Computed values

At the r2SCAN+rVV10 level, a bilayer of H-WSTe (Te-W-S from the bottom) on H-WSTe (S-W-Te from the bottom) with its upper layer shifted 5/12 of the cell's long diagonal from AbA AcA stacking (sites lettered from the bottom, anions in capitals, AbA BaB is at 1/3) (remark: not checked against measurements) shows a ΔE relative to AbA BaB stacking of 14.78 meV per unit cell and an interlayer distance between facing atomic planes of 3.710 angstrom.